Calculated properties

According to DFT (r2SCAN), Cu2Nd2Ba4O9 (P-4n2) has an electron mass (along c) of 1.1 m_e.
According to DFT (r2SCAN), Sc5KS8 (C2/m) has an electron mass (along b) of 0.71 m_e, an electron mass (at 4° from a) of 1.6 m_e and an electron mass (at 4° from the normal to the ab plane) of 5.0 m_e.